Computed values

When aluminium monoxide (AlO) (space group Immm) is calculated with GLLB-SC, the calculated band gap is 3.6 eV.